| compound | case | functional | remark | binding energy (positive if bound) relative to interstitial H 4.8 Å into the Al0.25Ga0.75N (Fermi level at the VBM of Al0.25Ga0.75N) [eV] |
|---|---|---|---|---|
| Ga dangling bond (backed by three N) with added H near the interface of SiO2 on the polar faces of Al0.25Ga0.75N | 0.5 Å from interface 1 on the Al0.25Ga0.75N side, metal-face Al0.25Ga0.75N(0001) in contact with SiO2 | r²SCAN | one site in one model; a lower structure may be missing; the passivant doesn't stay bonded at the defect; the defect moves or rebonds away from this site; not checked against measurements | 0.78 |